Simulation summary

amorphous Ga-Zn oxide (Ga:Zn = 1:2), O atom (bonded to 2 Ga and 2 Zn at 1.88 to 2.15 Å), defect-free, quenched sample 7; HSE06 on r²SCAN geometries (remark: such values missed their lab check; a learned potential made the glass); quadrupole coupling C_Q of ¹⁷O: 3.86 MHz
amorphous Ga-Zn oxide (Ga:Zn = 2:1), O atom (bonded to 3 Ga at 1.84 to 2.10 Å), defect-free, quenched sample 8; HSE06 on r²SCAN geometries (remark: such values missed their lab check; a learned potential made the glass); quadrupole coupling C_Q of ¹⁷O: 5.00 MHz
amorphous indium gallium oxide with an atomic In:Ga ratio of 3:1, O atom (bonded to 3 In and 1 Ga; 3.93 Å from the defect) at interstitial H (charge +1; as a hydroxyl; nearest metals Ga at 2.5 Å, In at 2.5 Å, In at 2.6 Å, In at 2.6 Å and In at 3.1 Å); HSE06 on r²SCAN geometries (remark: such values missed their lab check; a learned potential made the glass); quadrupole coupling C_Q of ¹⁷O: -2.65 MHz
amorphous indium gallium oxide with an atomic In:Ga ratio of 2:1, O atom (bonded to 3 In and 1 Ga; 2.84 Å from the defect) at an O vacancy holding one H (charge -1; as H on metal; the missing O was bonded to 2 In and 1 Ga; nearest metals Ga at 1.9 Å, In at 2.1 Å, In at 2.3 Å, In at 3.2 Å and Ga at 3.3 Å); r2SCAN (remark: such values missed their lab check; a learned potential made the glass; metals trap two of the electrons, and in HSE06 such forms are almost never as stable as charge +1); quadrupole coupling C_Q of ¹⁷O: -1.04 MHz; field-gradient asymmetry η: 0.76
amorphous InGaZnO_x (In/Ga/Zn molar ratio 1/2/1), O atom (bonded to 1 In and 2 Ga; 2.91 Å from the defect) at an O vacancy (charge 0; the missing O was bonded to 1 In and 3 Ga; nearest metals Ga at 1.4 Å, In at 2.0 Å, Ga at 2.3 Å, Ga at 2.6 Å and Ga at 3.5 Å); LAK on r²SCAN geometries (remark: such values missed their lab check; a learned potential made the glass); quadrupole coupling C_Q of ¹⁷O: 4.09 MHz
amorphous indium gallium oxide with an atomic In:Ga ratio of 1:2, O atom (bonded to 3 Ga at 1.87 to 1.98 Å), defect-free quenched configuration #6; HSE06 on r²SCAN geometries (remark: such values missed their lab check; a learned potential made the glass); quadrupole coupling C_Q of ¹⁷O: 5.23 MHz
amorphous indium zinc oxide with an atomic In:Zn ratio of 5:1, O atom (bonded to 4 In; 3.69 Å from the defect) at two interstitial H from a split H2 (charge 0; as one H on metal and a hydroxyl; the metals nearest to either H are In at 1.8 Å, Zn at 2.3 Å, In at 2.6 Å, In at 2.8 Å and In at 3.2 Å); LAK on r²SCAN geometries (remark: such values missed their lab check; a learned potential made the glass); quadrupole coupling C_Q of ¹⁷O: 2.44 MHz
amorphous In-Zn oxide (In:Zn = 2:1), O atom (bonded to 4 In; 3.82 Å from the defect) at interstitial H (charge +1; as a hydroxyl; nearest metals In at 2.6 Å, In at 2.6 Å, In at 2.9 Å, In at 3.4 Å and In at 3.5 Å); HSE06 on r²SCAN geometries (remark: such values missed their lab check; a learned potential made the glass); quadrupole coupling C_Q of ¹⁷O: -2.04 MHz